{"formula": "LaSbS₂Br₂", "sg": "No. 14", "case": "sulfur-on-bromine antisite defect, site 4e at 0.42 0.12 0.37", "xc": "r2SCAN+rVV10 with HSE06 band edges", "(+1/-1) charge transition level above the VBM [eV]": 1.08, "(+1/-1) charge transition level below the CBM [eV]": 1.91}